DFT results

K3TlF4 [Pm-3m]
functional: GGA-PBEsol
electron effective mass: 0.68 m_e

InBF4 [I-42m]
functional: r²SCAN
electron effective mass: 0.74 m_e

ordered BeZnSe0.5Te1.5 [Cm]
functional: r²SCAN
electron effective mass: 0.22 m_e

KNaCs2Se2 [P4mm]
functional: TASK
electron effective mass: 0.52 m_e

K2ScSbS4 [P2/m]
functional: optB86b-vdW
electron effective mass: 0.86 m_e

ordered In0.25Al0.75P0.25Sb0.75 [Pmm2]
functional: r²SCAN+rVV10
electron effective mass: 0.15 m_e

K3RbBeAs2 [R3m]
functional: r²SCAN+D3(BJ)
electron effective mass: 0.29 m_e

RbKPdBr4 [Pmmm]
functional: GGA-PBEsol
electron effective mass: 0.79 m_e

Rb2AlH5 [P4/mmm]
functional: SCAN
electron effective mass: 0.51 m_e

ordered Mg0.5Cd0.5SiP2 [I-4]
functional: GGA-PBEsol
electron effective mass: 0.41 m_e

ordered CaHf0.5Zr0.5O3 [C2/m]
functional: HISS+SOC
electron effective mass: 0.72 m_e

Ra2ZnF6 [P-3m1]
functional: WC
electron effective mass: 0.38 m_e

ordered Na0.25Li0.75HSe [C2]
functional: PBEsol+D3
electron effective mass: 0.37 m_e

Bi3SbTe4S2 [Pm]
functional: r²SCAN+D3(BJ)
electron effective mass: 0.11 m_e

Li5VO5 [C2/m]
functional: r²SCAN
remark: doubtful
electron effective mass: 1.30 m_e

InAl2AsPSb [C2]
functional: GGA-PBEsol
electron effective mass: 0.09 m_e

ordered Cd0.25Hg0.75Se0.25Te0.75 [R3m]
functional: HISS
electron effective mass: 0.04 m_e

CaZnOSe [P63mc]
functional: GGA-PBEsol
electron effective mass: 0.20 m_e

In2Al5P7 [R3m]
functional: GGA-PBEsol
electron effective mass: 0.34 m_e

MgZn2STeSe [C2]
functional: DFT-LDA
electron effective mass: 0.13 m_e

CsK3Se2 [P-4m2]
functional: DFT-LDA
electron effective mass: 0.30 m_e

BaTiF6 [Fm-3m]
functional: vdW-DF-cx
remark: doubtful
electron effective mass: 5.66 m_e

ordered KI0.25Cl0.25Br0.5 [I-4]
functional: HLE16
electron effective mass: 0.59 m_e

ZnCd5S4Se2 [Cm]
functional: r²SCAN
electron effective mass: 0.14 m_e